Q: What does DD-PBE0 on HSE06 geometries give for an Ir dopant on a Si site (Ir_Si) in beta-silicon nitride (charge -2, spin 1/2, about C1 symmetry, nucleus: Si with 4 N at 1.64 to 1.76 Å, 3.14 Å from the atom with the most spin) (remark: the ground state is unsure)?
A: The net spin on the atom (in its Voronoi cell) is 0.007 electrons.

Q: What does r2SCAN give for Hf0.5Zr0.5O2:Ba (Pca2₁, 6.25% cation-site substitution, 3.12% of O sites vacant for charge balance) (film orientation (001), biaxial strain 0%, one Hf15Zr15Ba2O62 SQS, switching path: uniform, via Pbcm, oxygen through the cation planes) (remark: the same calculation in r2SCAN+rVV10 missed its lab check; real films switch at far lower fields)?
A: The intrinsic coercive field from the path's steepest slope (forward) is 17.0 MV/cm and the intrinsic coercive field from the path's steepest slope (backward) is 17.4 MV/cm.

Q: What does PBEsol give for Ti on a Ni site at the Σ7 (321)[-111] symmetric tilt grain boundary of CsCl-structured NiAl (one solute per 0.92 nm² of boundary area) (remark: not checked against measurements)?
A: The Rice-Wang change in the work of separation per solute atom (negative if embrittling) (solute left where the cleavage finds it) is 0.34 eV.

Q: What does HSE06 on r2SCAN geometries give for a Zn atom (bonded to 4 O; 3.75 Å from the defect) at interstitial H (charge -1; as H on metal; nearest metals Zn at 1.7 Å, Zn at 1.8 Å, Zn at 2.8 Å, Zn at 3.1 Å and In at 3.5 Å) in amorphous ternary oxide containing indium and zinc in a mole ratio of 1 to 1 (remark: such values missed their lab check; a learned potential made the glass; usually not the lowest form at this charge)?
A: The quadrupole coupling C_Q of ⁶⁷Zn is 15.7 MHz.

Q: What does r2SCAN+rVV10 give for Ag₁ on the siloxane-bridged α-quartz SiO2(0001) surface?
A: The distance to the nearest O atom (at its lowest site) is 2.98 Å, the height above the clean surface's outermost atom (at its lowest site) is 2.27 Å, the Bader charge (at its lowest site) is 0.04 e and the magnitude of its Hirshfeld spin moment (at its lowest site) is 0.86 μB.

Q: What does LAK + Landauer transport give for substitutional Cu on the Ru site at the Σ7(321)[-111] symmetric tilt grain boundary in CsCl-type RuAl (boundary loaded with 3.0 solute atoms per nm²) (remark: the same calculation in r2SCAN missed its lab check on pure metals' clean boundaries; may not be converged)?
A: The specific resistance added to the clean boundary's is -0.13 fΩ m², the specific resistance is 1.05 fΩ m², the mean electron reflection probability is 58.8 % and the Landauer conductance per area is 0.5609 ×10¹⁵ S/m².

Task: estimate the PBEsol result for a single Ni atom adsorbed on Pt(100) (remark: the same calculation in r2SCAN+rVV10 missed its lab check on metal adatoms).
Answer: adsorption energy from the free atom (negative if bound) -5.201 eV

Q: What does ωB97M-V//r2SCAN+rVV10 give for the ligand transfer O* + TiF4 → O-TiF3* + F*, which hands F to a top Al atom (originally bonded to 3 O) on pristine amorphous Al2O3 surface (lateral cell area of 1.11 nm²) (remark: not checked against measurements; a higher saddle may lie on the way; includes a rearrangement of the surface; one patch of a glass that a learned potential made)?
A: The reverse barrier is 0.55 eV.